Calculated properties

We ran r²SCAN+U+rVV10 on Mn3Sb5O9I3 in P-1, No. 2 and found that its effective mass of holes in a direction inclined at 26° to [1−1−1] is 3.4 m₀, its hole effective mass at 26° from the b axis is 7.3 m₀ and its effective mass of holes in a direction inclined at 6° to [101] is 12 m₀.